First-principles data

Calculations on AlBPSb (space group Pm) with SCAN yield an atomic volume of 19.2 Å3/atom.
With N12, we obtain for MgNi8 (space group I4/mmm) (spins ferromagnetic) (remark: doubtful: it includes the strain energy of another functional's geometry) an enthalpy of formation of -0.03 eV/atom.
With HSE12, we obtain for ordered Mg0.5Cd0.5Y3Sn2 (space group P4/mmm) a calculated energy band gap of 0.00 eV.
With mBJ, we obtain for NaMoIn2F6 (space group Fm-3m) a largest single-site spin moment (m_max) of 2.611 μ_B.
Calculations on AlGaNAs (space group Pmm2) (67% unlike-species pairs, Pmm2 ordering) with DFT-PBEsol yield an atomic volume of 16.0 Å3/atom.
With r²SCAN+D3(BJ), we obtain for O (space group P4_2/mnm) a largest single-site spin moment (m_max) of 0.659 μ_B.
With DFT-PBEsol, we obtain for ZrRhGa (space group P-62m) an electronic density of states near the Fermi level (within about 0.2 eV) of 0.602 states/eV per atom.
With DFT-r2SCAN, we obtain for La2Au6Al (space group P-3m1) (uniaxial [0001] strain of +1.6%) an average lateral strain of -0.716 %.
With DFT-PBEsol, we obtain for FeCo2Ni (space group I-4m2) (-1.6% (001) biaxial strain) an electronic density of states near the Fermi level (within about 0.2 eV) of 0.877 states/eV per atom, an avg. Fermi velocity vF of 3.124 10⁵ m/s, a spin polarization near EF of -52.98 %, a largest single-site spin moment (m_max) of 2.526 μ_B, a magnetocrystalline anisotropy K per atom (K > 0 for an easy axis) of 0.051 meV/atom and a MCA energy density (+ easy axis, − easy plane) of 0.788 MJ/m³.
With BLYP, we obtain for Ba2NbIrO6 (space group Fm-3m) a K0 of 150 GPa.
Calculations on MnCoPd2Ni8 (space group P-1) with DFT-r2SCAN yield an electronic density of states near the Fermi level (within about 0.4 eV) of 0.871 states/eV per atom, a spin polarization near EF of -65.45 % and a largest single-site spin moment (m_max) of 3.780 μ_B.
With CAM-B3LYP, we obtain for CaTiP2O8 (space group C2/m) (+2.4% (100) biaxial strain) a lowest photon energy hν with α ≥ 10 μm⁻¹ of 7.698 eV, a reflectance at 589 nm of 5.899 %, a 589 nm refractive index of 1.642, an extinction coefficient k at 589 nm of 0.000, a 193 nm refractive index of 1.839 and an extinction coefficient k at 193 nm of 0.000.